{"compound": "orthorhombic AgCu2AlIn3", "space_group": "Amm2, #38", "method": "PET-OMat-S (machine-learned potential)", "formation energy [eV per atom]": 0.09}
{"compound": "tetragonal Ta5Mo (110) surface", "space_group": "P4/mmm, #123", "system": "9.2 Å thin film", "method": "DFT-PBEsol", "near-Fermi-level density of states (DOS, window half-width ≈ 0.2 eV) [states/eV per atom]": 1.089}